First-principles data

compound & symmetry & system & experiment & method & remark & result \\
\hline
Li2GaAlO4 & C2/m & - & - & HSE06@PBE & - & calculated smallest direct gap 6.462 eV \\
trigonal TaNbC & P3m1, trigonal & neutral Va$_{\mathrm{Ta}}$, 27-atom host supercell & - & r2SCAN & - & density of states within about 0.4 eV of the Fermi level 0.421 states/eV per atom \\
roquesite (copper indium sulfide) & - & (110) surface plane, 7.8 Å thin film & CuInS2 (I-42d): ionisation energy 5.05 eV & LDA & - & ionization energy 5.4 eV \\
NbWTe4 & P-6m2 & neutral W interstitial, 24-atom cell & - & rev-vdW-DF2 & doubtful: the average over energy may be far from the value at the Fermi level itself, and can even change the other way & density of states within about 0.4 eV of the Fermi level 0.548 states/eV per atom \\
monoclinic CdHg$_{3}$SeTe$_{3}$ & Cm, monoclinic & - & - & PET-OMat-S+D3(BJ) (machine-learned potential) & - & volume 34 Å³ per atom \\
YThN2 & P4/mmm & - & - & PBEsol & - & volume 16 Å³ per atom \\
cubic Al$_{3}$GaN$_{4}$ & Pm$\bar{3}$m, cubic & O$_{\mathrm{N}}$ (next to 6 Al), site fraction 1/16 & - & PBEsol & - & lattice constant a 4.120 Å; mean distance from the doped site to its 6 nearest neighbours 2.120 Å; change in volume per atom 1.875 % \\
orthorhombic PdPtS$_{2}$ & Pmm2, orthorhombic & Sb$_{\mathrm{Pt}}$ (site 2 of 2), site fraction 1/8 & - & MACE-MPA-0 (machine-learned potential) & - & substitution energy 0.8 eV \\
cubic FePtNi$_{6}$ & Fm$\bar{3}$m, cubic & Cu$_{\mathrm{Fe}}$, site fraction 1/4 & - & PET-OMat-S (machine-learned potential) & - & substitution energy 0.1 eV \\
orthorhombic carbon (C) & Fmmm, orthorhombic & N$_{\mathrm{C}}$, site fraction 1/64 & - & r2SCAN & doubtful: it includes the strain energy of another functional's geometry & substitution energy 0.8 eV \\
SiGe7 & P-43m & - & - & GFN1-xTB (tight binding) & - & shear modulus (Hill average) 34.45 GPa; Young's modulus (Hill average) 88.56 GPa; energy of mixing from Si and Ge in the Fd-3m structure -18.91 meV/atom; Poisson's ratio (Hill average) 0.285; Vickers hardness (empirical estimate) 5.201 GPa; longitudinal speed of sound in a polycrystal 4.976 km/s \\
Mg2SiGeP4 & I-4 & - & - & r2SCAN & - & formation energy -0.5 eV per atom \\
Ta2Nb2CN3 & C2/m & (010) surface, 4.5 Å film & - & r2SCAN & - & density of states within about 0.2 eV of the Fermi level 0.574 states/eV per atom \\
Mo$_{2}$NbReS$_{8}$ & - & two-dimensional crystal & - & PET-MAD-S 1.6 (machine-learned potential) & - & energy of mixing from MoReS4 and MoNbS4 as such sheets -67.77 meV/atom \\
orthorhombic SnTiO$_{4}$ & Pmn2$_{1}$, orthorhombic & - & - & PBE & - & highest zone-centre vibration of the computed cell 742.1 cm⁻¹ \\
diaboleite (H$_{4}$Pb$_{2}$CuO$_{4}$Cl$_{2}$) & - & - & - & SevenNet-0 (machine-learned potential) & - & formation energy -1.1 eV per atom \\
NbFeSb & F-43m & (110) surface, 12.6 Å film & - & MACE-MPA-0+D3(BJ) (machine-learned potential) & - & surface energy 2.3 J/m² \\
tetragonal In$_{2}$GaP$_{3}$ & I$\bar{4}$m2, tetragonal & Mg$_{\mathrm{Ga}}$, biaxially strained by -1% in the ordered crystal's own (001) plane, 1 out of 5 & - & r2SCAN & doubtful: it includes the strain energy of another functional's geometry & substitution energy 0.5 eV \\
Pt3Se4S2 & - & sheet & - & PBE & - & electron affinity 4.4 eV \\
trigonal Ge$_{15}$Si & P3m1, trigonal & neutral Va$_{\mathrm{Ge}}$ (site 10 of 15), 48-atom host supercell & - & PBE & - & mean outward shift of the defect site's first shell of neighbours -0.364 Å; largest shift of a host atom 0.377 Å \\
rhombohedral GeBi$_{2}$Se$_{2}$Te$_{2}$ & R3m, rhombohedral & - & - & r²SCAN+rVV10 & doubtful: the gap is so narrow that the bands may be inverted & hole mass (harmonic mean over directions) 0.150 m_e \\
tetragonal AuTl$_{2}$ & I4/mcm, tetragonal & (101) surface plane, 8.9 Å thin film & - & SevenNet-0 (machine-learned potential) & - & surface energy 0.2 J/m² \\
Al3Se2S & - & sheet & - & HSE06@PBE & - & calculated band gap 2.7 eV \\
trigonal TaGeSi & P3$_{2}$12, trigonal & (0001) surface plane, 6.7 Å thin film & - & r2SCAN & doubtful: it includes the strain energy of another functional's geometry & surface energy 2.2 J/m² \\
tetragonal NbWAl$_{6}$ & P4/mmm, tetragonal & neutral Nb$_{\mathrm{Al}}$ (next to 8 Al, 2 Nb and 2 W), 32-atom host supercell, chemical potentials taken from the elemental phases & - & SevenNet-0 (machine-learned potential) & - & formation energy 0.3 eV \\
wurtzite GaP & P63mc & (11-20) surface, 5.8 Å film & GaP (F-43m): ionisation energy 6 eV (approximate) & HSE06@PBE & - & ionization energy 6.1 eV \\
trigonal GeSi$_{2}$C$_{2}$Sn & P3m1, trigonal & Ga$_{\mathrm{Ge}}$, site fraction 1/4 & - & PBE & - & lattice constant a 3.504 Å; lattice constant c 8.889 Å; mean distance from the doped site to its 3 nearest neighbours 2.314 Å; change in volume per atom -0.257 % \\
ZrTiS4 & P-3m1 & neutral H interstitial, 24-atom cell & - & vdW-DF-C09 & - & calculated gap between filled and empty levels 0.000 eV \\
monoclinic BiSb$_{3}$SSe$_{5}$ & Cm, monoclinic & - & - & LDA & doubtful: it includes the strain energy of another functional's geometry & formation energy -0.3 eV per atom \\
Si3Ge3N8 & R-3m & - & - & revPBE & - & volume 9 Å³ per atom \\
monoclinic GaAl$_{3}$N$_{2}$P$_{2}$ & Pm, monoclinic & - & - & PBE & - & lattice constant a 5.708 Å; lattice constant b 3.493 Å; lattice constant c 6.101 Å \\
Li2PbGeS4 & I-42m & (100) surface, 13.0 Å film & - & r2SCAN & - & mean distance to the nearest neighbour 2.368 Å; distance between the film's outermost nuclei 12.52 Å; shortest distance between two atoms 2.188 Å \\